Calculated properties

GLLB-SC predicts that rhombohedral barium metatitanate (R3m, No. 160) (external pressure of 12 GPa) has a calculated Eg of 4.05 eV. In the lab, BaTiO3 (perovskite, P4mm) at ambient pressure shows a band gap of 3.22 eV.